Computed values

compound & case & theory & remark & base-10 logarithm of the unimolecular rate constant from the adsorbed state in s⁻¹ at 250 °C \\
\hline
amorphous SiO$_{2}$ surface bearing 4.1 OH groups per nm² & reaction O-H* + AlMe2(OiPr) → O-AlMe(OiPr)* + CH4 (AlMe2(OiPr) = isopropoxodimethylaluminium) at a full inhibitor layer of (dimethylamino)trimethylsilane (bound by SiMe3(NMe2) + H* → SiC3H9* + C2H7N; 2.8 per nm²), less one molecule per cell,, 1.45 nm² slab cell, gas phase at 10 Pa & transition-state theory on optB88-vdW//r2SCAN+rVV10 & not checked against measurements; an unconfirmed saddle; one patch of a glass that a learned potential made; the slab has a lower form; with estimated vibrations & 6.8 \\
amorphous Si$_{3}$N$_{4}$ with 4.3 NH$_{2}$ and 4.3 NH per 100 Å² of surface & reaction AcOH → OAc* + H* (by O-H scission, opening one of the surface's Si-N bonds; AcOH = acetic acid), 1.16 nm² slab cell, gas phase at 10 Pa & transition-state theory on optB88-vdW//r2SCAN+rVV10 & r2SCAN+rVV10 missed its lab check on sticking probabilities; its edge-sharing tetrahedra may be unusually reactive; one patch of a glass that a learned potential made; the slab has a lower form; with estimated vibrations & 8.3 \\